At the rev-vdW-DF2//r²SCAN+rVV10 level, the reaction Hf(NMe2)4 → C8H23HfN4* + H* (by C-H scission; Hf(NMe2)4 = tetrakis(dimethylamido)hafnium) at a full inhibitor layer of 2,2,6,6-tetramethyl-3,5-heptanedione (enol) (bound by Hthd → C11H19O2* + ½ H2; 1.9 per nm²) on bare Ru(0001) slab (supercell area of 1.57 nm²) (remark: not checked against measurements) shows a ΔE‡ relative to the separated reactants of 1.00 eV, an activation energy Ea referenced to the adsorbed state of 1.56 eV and a shift of the transition-state energy by the inhibitor, inhibited less uninhibited surface, each at its best site of 3.83 eV.

According to optB88-vdW//r²SCAN+rVV10, the reaction HfCl4 → HfCl3* + Cl* at a full inhibitor layer of (dimethylamino)trimethylsilane (bound by SiMe3(NMe2) → SiC3H9* + C2H6N*; 1.3 per nm²) on bare C54-TiSi2(001) (1.57 nm² cell) (remark: not checked against measurements; the inhibitors move aside, over an unknown barrier; the slab has a lower form; the top may be a constrained point on the way into the layer) has a ΔE‡ relative to the separated reactants of -0.39 eV and a shift of the transition-state energy by the inhibitor, inhibited less uninhibited surface, each at its best site of 2.82 eV.

At the HSE06-D3(BJ)//r²SCAN+rVV10 level, the reaction O-H* + MoO2Cl2 → O-MoO2Cl* + HCl at a full inhibitor layer of tris(dimethylamino)(methyl)silane (bound by SiMe(NMe2)3 + H* → SiC5H15N2* + C2H7N; 1.4 per nm²) on amorphous SiO2 surface with an OH density of 4.1 nm⁻² (supercell area of 1.45 nm²) (remark: not checked against measurements; one patch of a glass that a learned potential made; the slab has a lower form) shows a ΔE‡ relative to the separated reactants of -0.01 eV, an activation energy Ea referenced to the adsorbed state of 0.70 eV, an energy of the adsorbed products relative to the separated reactants of -0.09 eV and an overall reaction energy, separated reactants to separated products of -0.10 eV.

According to ωB97M-V//r²SCAN+rVV10, the reaction O-H* + Hf(NMe2)4 → O-Hf(NMe2)3* + HNMe2 (Hf(NMe2)4 = tetrakis(dimethylamido)hafnium) at a full inhibitor layer of butanethiol (bound by BuSH + OH* → C4H9S* + H2O; 3.0 per nm²) on hydroxylated m-ZrO2(-111) slab carrying 4.5 bridging OH per nm² (supercell area of 1.33 nm²) (remark: not checked against measurements) has a ΔE‡ relative to the separated reactants of 0.09 eV, an activation energy Ea referenced to the adsorbed state of 1.26 eV, a shift of the transition-state energy by the inhibitor, inhibited less uninhibited surface, each at its best site of 2.72 eV, an energy of the adsorbed products relative to the separated reactants of -0.95 eV and an overall reaction energy, separated reactants to separated products of -0.70 eV.

According to r²SCAN+rVV10, the reaction Ru(EtCp)2 → C14H17Ru* + H* (by C-H scission; Ru(EtCp)2 = bis(ethylcyclopentadienyl)ruthenium) at a full inhibitor layer of aniline (bound by aniline → C6H6N* + ½ H2; 3.4 per nm²) on bare WC(0001), ending in W (0.88 nm² cell) (remark: not checked against measurements; an unconfirmed saddle; other bonds change too) has a ΔE‡ relative to the separated reactants of 0.52 eV and a shift of the transition-state energy by the inhibitor, inhibited less uninhibited surface, each at its best site of 3.18 eV.

At the optB88-vdW//r²SCAN+rVV10 level, the reaction [C4H7O]* + Hf(NMe2)4 → NMe2* + [C4H7O]Hf(NMe2)3* (Hf(NMe2)4 = tetrakis(dimethylamido)hafnium) at a full inhibitor layer of butanal (bound by butanal → C4H7O* + ½ H2; 4.0 per nm²), less one molecule per cell, on bare W(110) slab (supercell area of 1.48 nm²) (remark: not checked against measurements) shows a ΔE‡ relative to the separated reactants of 0.41 eV, an activation energy Ea referenced to the adsorbed state of 1.71 eV and an energy of the adsorbed products relative to the separated reactants of -0.89 eV.

According to r²SCAN+rVV10, the reaction Ru(tmm)(CO)3 → Ru(tmm)(CO)2* + CO (Ru(tmm)(CO)3 = tricarbonyl(trimethylenemethane)ruthenium) at a full inhibitor layer of benzenethiol (bound by PhSH + NH2* → C6H5S* + NH3; 3.4 per nm²), less one molecule per cell, on non-crystalline Si3N4 with 4.3 surface NH2 and 4.3 surface NH per square nanometer (supercell area of 1.16 nm²) (remark: not checked against measurements; an unconfirmed saddle; its edge-sharing tetrahedra may be unusually reactive; one patch of a glass that a learned potential made; the slab has a lower form) has a ΔE‡ relative to the separated reactants of 1.67 eV, an activation energy Ea referenced to the adsorbed state of 2.19 eV and a shift of the transition-state energy by the inhibitor, inhibited less uninhibited surface, each at its best site of 0.75 eV.

According to rev-vdW-DF2 on r²SCAN+rVV10 geometries, the reaction Si-C + HF → Si-F + H-C of one molecule with one Si-C bond in Si46N32C26H28 model of a-SiCN:H at 21 at% H (single typical site, bond length 1.91 Å, target Si coordination: 2 N and 2 C, leaving C coordination: 4 Si, angles to the bond at C: 98°, 118°, 137°) (remark: barely checked against measurements; the glass is a bond-switching model; this glass's gap and easiest reactions may be those of defects; probably about 0.2 eV too low, to judge by coupled cluster on molecules) has a transition state energy ETS (referenced to the free gas and pristine glass) of 0.87 eV and a reaction barrier measured from the molecule's most stable state beside the bond of 0.56 eV.

At the HSE06-D3(BJ)//r²SCAN+rVV10 level, the reaction [C2H5O]* + MoOCl4 → Cl* + [C2H5O]MoOCl3 at a full inhibitor layer of ethanol (bound by EtOH + OH* → C2H5O* + H2O; 5.4 per nm²) on amorphous Al2O3 with 7.2 OH per nm² (1.11 nm² cell) (remark: not checked against measurements; from a constrained structure, not a true saddle; one patch of a glass that a learned potential made; the slab has a lower form) shows a ΔE‡ relative to the separated reactants of -0.11 eV and an activation energy Ea referenced to the adsorbed state of 0.41 eV.

At the HSE06-D3(BJ)//r²SCAN+rVV10 level, the reaction [C4H9O3P]H* + Ru(EtCp)2 → [C4H9O3P]Ru(EtCp)* + EtCpH (Ru(EtCp)2 = bis(ethylcyclopentadienyl)ruthenium) at a full inhibitor layer of butylphosphonic acid (bound by BuPO3H2 + H* → PC4H10O3* + H2; 5.1 per nm²) on Si(100)-(2×1), with one H on each dimer atom (1.18 nm² cell) (remark: not checked against measurements; from a constrained structure, not a true saddle) shows a ΔE‡ relative to the separated reactants of 6.60 eV and an activation energy Ea referenced to the adsorbed state of 7.21 eV.

According to r²SCAN+rVV10, the reaction O-H* + Hf(NMe2)4 → O-Hf(NMe2)3* + HNMe2 (Hf(NMe2)4 = tetrakis(dimethylamido)hafnium) at a full inhibitor layer of acetylacetone (enol) (bound by Hacac + OH* → C5H7O2* + H2O; 3.3 per nm²) on amorphous HfO2 surface with an OH density of 6.7 nm⁻² (supercell area of 1.19 nm²) (remark: not checked against measurements; a surface atom is drawn up, over an unknown barrier; from a constrained structure, not a true saddle; one patch of a glass that a learned potential made; the top may be a constrained point on the way into the layer; the true top may be higher) has a ΔE‡ relative to the separated reactants of 1.38 eV, an activation energy Ea referenced to the adsorbed state of 2.12 eV and a shift of the transition-state energy by the inhibitor, inhibited less uninhibited surface, each at its best site of 3.44 eV.

According to r²SCAN+rVV10, the reaction [C8H20NSi]* + HfCp(NMe2)3 → NMe2* + [C8H20NSi]Hf(C5H5)(NMe2)2* (HfCp(NMe2)3 = (cyclopentadienyl)tris(dimethylamido)hafnium) at a full inhibitor layer of butyl(dimethylamino)dimethylsilane (bound by SiMe2(nBu)(NMe2) → SiC8H20N* + ½ H2; 1.3 per nm²) on bare Cu(111) slab (supercell area of 1.48 nm²) (remark: not checked against measurements; a structure isn't fully relaxed; from a constrained structure, not a true saddle) has a ΔE‡ relative to the separated reactants of 1.90 eV and an activation energy Ea referenced to the adsorbed state of 2.84 eV.

According to rev-vdW-DF2//r²SCAN+rVV10, the reaction [C2H5O]* + Ru(EtCp)2 → EtCp* + [C2H5O]Ru(EtCp) (Ru(EtCp)2 = bis(ethylcyclopentadienyl)ruthenium) at a full inhibitor layer of ethanol (bound by EtOH + OH* → C2H5O* + H2O; 5.6 per nm²), less one molecule per cell, on Cu2O(100) with 5.6×10¹⁴ cm⁻² bridging OH (copper native oxide model) (supercell area of 1.43 nm²) (remark: not checked against measurements; from a constrained structure, not a true saddle) has a ΔE‡ relative to the separated reactants of 4.27 eV and an activation energy Ea referenced to the adsorbed state of 4.85 eV.

According to PBE0-D3(BJ) on r²SCAN+rVV10 geometries, the reaction Si-N + H2 → Si-H + H-N of one molecule with one Si-N bond in amorphous SiBCN with 8% H (modelled as Si28B24N54C8H10) (at one 1.75 Å bond picked as typical, with the attacked Si bonded to 4 N, and the leaving N to 1 B and 2 Si at angles of 109° and 129° to the bond) (remark: barely checked against measurements; the glass is a bond-switching model; this glass's gap and easiest reactions may be those of defects; probably about 0.2 eV too low, to judge by coupled cluster on molecules; the attacked bond doesn't fully break) has a transition state energy ETS (referenced to the free gas and pristine glass) of 2.83 eV and a reaction barrier measured from the molecule's most stable state beside the bond of 2.59 eV.

According to ωB97M-V//r²SCAN+rVV10, the reaction O-H* + Hf(MeCp)2Me(OMe) → O-Hf(MeCp)2Me* + MeOH (Hf(MeCp)2Me(OMe) = methoxo(methyl)bis(methylcyclopentadienyl)hafnium) on amorphous Ta2O5 surface with an OH density of 4.7 nm⁻² (supercell area of 1.27 nm²) (remark: r2SCAN+rVV10 missed its lab check on barriers; one patch of a glass that a learned potential made; the slab has a lower form) has a ΔE‡ relative to the separated reactants of -1.28 eV.

At the PBE0-D3(BJ) on r²SCAN+rVV10 geometries level, the reaction Si-CH3 + H2O → Si-OH + CH4 of one molecule with one Si-CH3 bond in Si36N22C28H54 model of a-SiCN:H at 39 at% H (scission of a representative 1.86 Å bond, with 2 N and 2 C around the attacked silicon and 3 H and 1 Si around the leaving carbon, whose other bonds lie 110°, 110° and 113° from it) (remark: barely checked against measurements; the glass is a bond-switching model; probably about 0.2 eV too low, to judge by coupled cluster on molecules) shows a transition state energy ETS (referenced to the free gas and pristine glass) of 1.84 eV and a reaction barrier measured from the molecule's most stable state beside the bond of 2.31 eV.

According to optB88-vdW//r²SCAN+rVV10, the reaction MoCl5 → MoCl4* + Cl* at a full inhibitor layer of acetylacetone (enol) (bound by Hacac → C5H7O2* + ½ H2; 3.4 per nm²) on pristine (100) surface of TiN (supercell area of 1.78 nm²) (remark: not checked against measurements) has a ΔE‡ relative to the separated reactants of -0.78 eV and a shift of the transition-state energy by the inhibitor, inhibited less uninhibited surface, each at its best site of 4.28 eV.

According to PBE0-D3(BJ) on r²SCAN+rVV10 geometries, the reaction Si-O + NH3 → Si-NH2 + H-O of one molecule with one Si-O bond in amorphous SiO2 with one OH group per six Si atoms (Si36O75H6 model) (min. found across such bonds) (remark: barely checked against measurements; the glass is a bond-switching model; probably about 0.2 eV too low, to judge by coupled cluster on molecules) has a transition state energy ETS (referenced to the free gas and pristine glass) of 0.24 eV.

At the rev-vdW-DF2//r²SCAN+rVV10 level, the reaction [C5H7O2]* + Mo(MeCp)(CO)2(NO) → [C5H7O2]Mo(MeCp)(CO)(NO)* + CO (Mo(MeCp)(CO)2(NO) = dicarbonyl(methylcyclopentadienyl)(nitrosyl)molybdenum) at a full inhibitor layer of acetylacetone (enol) (bound by Hacac → C5H7O2* + ½ H2; 3.3 per nm²) on bare Mo(110) slab (supercell area of 1.54 nm²) (remark: not checked against measurements; an unconfirmed saddle) shows a ΔE‡ relative to the separated reactants of 2.13 eV and an activation energy Ea referenced to the adsorbed state of 2.67 eV.

At the PBE0-D3(BJ) on r²SCAN+rVV10 geometries level, the reaction Si-CH3 + H2 → Si-H + CH4 of one molecule with one Si-CH3 bond in amorphous organosilicate dielectric (SiCOH) containing one -CH3 group per silicon atom (simulated as Si22C22O33H66) (scission of a representative 1.85 Å bond, with 3 O and 1 C around the attacked silicon and 3 H and 1 Si around the leaving carbon, whose other bonds lie 110°, 111° and 112° from it) (remark: barely checked against measurements; the glass is a bond-switching model; other bonds change too; probably about 0.2 eV too low, to judge by coupled cluster on molecules) shows a transition state energy ETS (referenced to the free gas and pristine glass) of 3.05 eV and a reaction barrier measured from the molecule's most stable state beside the bond of 3.06 eV.